Computed values

With r2SCAN+rVV10, we obtain for rhombohedral ZnPbBiSb in No. 160 a ΔHf of 0.10 eV/atom.
Calculations on Y6GaSi2 in P-62m with GGA-PBEsol yield a ΔHf of -0.54 eV/atom.
Calculations on Li3La7Fe2O16 in Cm with r²SCAN yield a ΔHf of -3.00 eV/atom.
Calculations on orthorhombic HfZrC in No. 74 with r²SCAN yield a ΔHf of -0.75 eV/atom.
With rev-vdW-DF2, we obtain for β-InSe a ΔHf of -0.48 eV/atom. Measurements on InSe (phase not stated) find a formation enthalpy of -118 kJ/mol (powder, 298.15 K, uncertainty 13 kJ/mol, auxiliary data not documented, oxygen combustion calorimetry).
Calculations on cubic CaS in No. 216 with r²SCAN yield a ΔHf of -2.15 eV/atom. Experimentally, CaS (Fm-3m) has a formation enthalpy of -479 kJ/mol.
Calculations on trigonal SnO2 in No. 152 with r²SCAN yield a ΔHf of -1.45 eV/atom. Measurements on SnO2 (rutile, P42/mnm) find a formation enthalpy of -138.8 kcal/mol, or -2.006 eV/atom.
Calculations on monoclinic NbVO4 in No. 12 with r2SCAN+U yield a ΔHf of -2.80 eV/atom.
Calculations on Bi2TiO5 in Cmc21 with r²SCAN yield a ΔHf of -2.07 eV/atom.
With r2SCAN+rVV10, we obtain for monoclinic Tl2Cu2ZrTe4 in No. 12 a ΔHf of -0.51 eV/atom.
Calculations on rhombohedral GaAlAsP in No. 160 with r²SCAN yield a ΔHf of -0.56 eV/atom.
With HSE, we obtain for monoclinic KYGe2O6 in No. 15 a ΔHf of -2.33 eV/atom.